Co on C's site in 3C-SiC in F-43m (charge +2, 1 unpaired electron, Co relaxed off the site, like an interstitial beside a vacancy) was studied in DFT (PBEsol) (remark: from a small supercell, whose images affect the defect strongly), where its interatomic distance from Co to each of its 2 nearest C among the neighbours of Co and of its original site equals 2.02 Å, its Co–C distance for the 3rd nearest C atom among the neighbors of Co and of its initial site equals 2.05 Å, its interatomic distance from Co to each of its 3 nearest Si among the neighbours of Co and of its original site equals 2.18 Å, its d(Co–Si) for the 4th closest Si atom among the neighbours of Co and of its initial site equals 2.41 Å, its Co–Si distance (5th to 6th nearest Si among the neighbors of Co and of its initial site) equals 2.43 Å and its d(Co–Si) for the 7th closest Si atom among the neighbours of Co and of its initial site equals 3.66 Å. A random atom in amorphous Ga-Zn oxide (Ga:Zn = 1:1) (defect-free) was studied in r2SCAN ΔSCF (remark: not checked against measurements; a learned potential made the glass), where its average O 1s chemical shift for oxygen bonded to 3 Ga (5 sites, relative to the mean oxygen binding energy in the defect-free film) equals 0.21 eV, its O 1s core-level binding energy shift relative to the O average in the defect-free film, averaged over the 12 sites bonded to 1 Ga and 2 Zn equals -0.29 eV, its O 1s core-level binding energy shift relative to the O average in the defect-free film, averaged over the 12 sites bonded to 1 Ga and 3 Zn equals 0.03 eV, its mean Zn 2p core-level binding-energy shift over 16 sites (relative to the Zn mean in the defect-free film) equals 0.13 eV, its Zn 2p binding energy minus its mean over Zn atoms in the defect-free film, lowest of 16 sites equals -0.53 eV and its XPS binding-energy shift of Zn 2p from the zinc average in the defect-free film (highest value among 16 sites) equals 1.06 eV. Within r2SCAN ΔSCF, a Ga atom (neighbours O at 1.81, 1.82 and 1.85 Å; H at 1.65 Å; nearest metal In at 3.21 Å; 1.65 Å from the defect) at an O vacancy holding one H (charge +1; as H on metal; the missing O was bonded to 2 In and 1 Ga; nearest metals Ga at 1.9 Å, In at 2.1 Å, In at 2.7 Å, In at 3.3 Å and In at 3.5 Å) in amorphous indium-gallium oxide (2:1 In:Ga) (remark: not checked against measurements; a learned potential made the glass; without the cell's charged background, about 0.2 eV higher per unit of positive charge) is found to have a Ga 2p chemical shift in binding energy, referenced to the average of all Ga sites in the defect-free film of 0.08 eV. Ru at the Σ5 (210)[001] symmetric tilt grain boundary in bcc W (1.11 solute atoms per nm²) was studied in DFT (PBEsol) (remark: the same calculation in r2SCAN missed its lab check), where its segregation energy at the most favorable segregation site, referenced to the lowest-energy bulk W site (negative means segregation is favorable) equals -1.40 eV.